Calculated properties

Within r2SCAN on r2SCAN+rVV10 geometries, a surface O atom (bonded to H and Zn, and to Ga of the adsorbate; accepting an H bond from O; 0.1 Å above the adsorbate-free surface's top heavy atom) beside the adsorbed product of the step O-H* + GaMe3 → O-GaMe2* + CH4 on hydroxylated wurtzite ZnO(10-10), with 3.0 terminal OH, 3.0 bridging OH and 3.0 H2O per nm² (coverage 0.75 per nm²) (remark: the product may have lower forms) is found to have a ground-state q_Bader(O) of -1.28 e and a final-state Bader charge of O, including the core-hole charge of -0.99 e. Within r2SCAN on r2SCAN+rVV10 geometries, a surface O atom (bonded to 2 Hf, and to Zr of the adsorbate; 0.2 Å below the adsorbate-free surface's top heavy atom) beside intact adsorbed ZrCl4 on F-terminated monoclinic HfO₂(001) (7.6 bridging F/nm²) (at a coverage of 0.95/nm²) (remark: one of several forms of this termination; the surface is metastable, as it has a lower form) is found to have a ground-state q_Bader(O) of -1.27 e and a final-state Bader charge of O, including the core-hole charge of -0.78 e. Within r2SCAN on r2SCAN+rVV10 geometries, an O atom (in a molecule with no bond to the surface; bonded to S; one of 2 alike) of intact adsorbed MeSO3H on α-cristobalite SiO2(101) with 2.4 OSiMe3 and 2.4 OH per nm² (coverage 0.61 per nm²) (remark: one of several forms of this termination) is found to have a ground-state q_Bader(O) of -1.33 e, a final-state Bader charge of O, including the core-hole charge of -0.73 e, a Bader electrons gained by the adsorbate upon core-hole creation (overestimates the charge transfer) of 0.08 and a highest minus lowest initial-state O 1s core-level shift (CLS) among like atoms of 0.24 eV. Within r2SCAN on r2SCAN+rVV10 geometries, a surface O atom (bonded to H and Ti, and to Ga of the adsorbate; donating an H bond to O; 0.1 Å below the adsorbate-free surface's top heavy atom) beside intact adsorbed GaMe3 on hydroxylated anatase TiO₂ (001) facet with 4.7 singly coordinated OH groups per nm² (at a coverage of 0.78/nm²) (remark: the real surface's full reconstruction is left out) is found to have a ground-state q_Bader(O) of -1.26 e and a final-state Bader charge of O, including the core-hole charge of -0.80 e. Al at the Ge position next to Si at the Ge position (Al_{Ge}–Si_{Ge}) in quartz-type GeO₂ (charge -1, atom: O with 1 Si at 1.59 Å and 1 Al at 1.74 Å, 1.6 Å from the defect) was studied in r²SCAN, where its O Bader charge q (ground state) equals -1.62 e and its defect-induced change in the Bader charge on oxygen equals -0.36 e. Ta at the Hf position next to a H interstitial (Ta_{Hf}–Hᵢ) in ordered Hf₀.₅Zr₀.₅O₂ in Pc, monoclinic (polar o-phase, (001) planes stacked Hf/Zr/Hf/Zr, q = -2) was studied in r²SCAN, where its average Bader charge of 3 O atoms 3.0 Å from the defect center equals -1.33 e, its QTAIM charge of a single O atom 3.1 Å away from the defect centre equals -1.34 e, its QTAIM charge of a single O atom 3.2 Å away from the defect centre equals -1.34 e, its QTAIM charge of a single O atom 3.5 Å away from the defect centre equals -1.34 e, its QTAIM charge of a single O atom 3.7 Å away from the defect centre equals -1.28 e and its QTAIM charge of a single Zr atom 3.8 Å away from the defect centre equals 2.65 e. Zn at the Ga position next to a Li interstitial (Zn_{Ga}–Liᵢ) in β-Ga₂O₃ (charge 0, on the Ga site with 6 O at 1.94 to 2.07 Å, atom: O with 2 Ga at 1.81 Å and 1 Zn at 1.91 Å, 1.9 Å from the defect) was studied in r²SCAN, where its O Bader charge q (ground state) equals -1.30 e and its defect-induced change in the Bader charge on oxygen equals 0.00 e. An O atom (bonded to C, and to Al of the surface) of intact adsorbed acetylacetone (enol) on AlN(0001) with 75% F coverage relative to the top-layer Al sites (at a coverage of 1.00/nm²) was studied in r2SCAN on r2SCAN+rVV10 geometries (remark: the slab has an unscreened polarization field; a bond of the surface opens), where its ground-state q_Bader(O) equals -1.37 e, its final-state Bader charge of O, including the core-hole charge equals -0.80 e and its Bader electrons gained by the adsorbate upon core-hole creation (overestimates the charge transfer) equals 0.13. A surface O atom (bonded to H and 2 Al, and to Mg of the adsorbate; donating an H bond to O; 1.3 Å below the adsorbate-free surface's top heavy atom) beside adsorbed MgCp2 (with a ligand detached from its metal) on a-Al₂O₃ with OH coverage of 7.2 nm⁻² (at a coverage of 0.90/nm²) was studied in r2SCAN on r2SCAN+rVV10 geometries (remark: one small patch, and a learned potential made the glass; the surface is metastable, as it has a lower form; partly dissociated, with a bond stretched by over 18%; a bond of the surface opens), where its ground-state q_Bader(O) equals -1.56 e and its final-state Bader charge of O, including the core-hole charge equals -0.95 e. Within r2SCAN on r2SCAN+rVV10 geometries, an O atom (in O2; bonded to O) of reacted O3 (split into H2NO (with NH2 from the slab, with no bond to the surface) and O2 (on Ga)) on GaN(101̄0) surface with every topmost Ga capped by one NH₂ and every topmost N by one H (at a coverage of 1.01/nm²) (remark: other products may be lower) is found to have a ground-state q_Bader(O) of -0.23 e. Within r2SCAN on r2SCAN+rVV10 geometries, an O atom (bonded to O, and to Si of the surface) of intact adsorbed O3 on p(2×2) asymmetric-dimer phase of clean Si₀.₅Ge₀.₅(100) (at a coverage of 0.82/nm²) (remark: one random arrangement of the alloy; at best metastable, as a reacted form is lower; less sure, as electrons probably drifted into a level that the hole pulls down) is found to have a final-state Bader charge of O, including the core-hole charge of -0.56 e and a Bader electrons gained by the adsorbate upon core-hole creation (overestimates the charge transfer) of 0.48.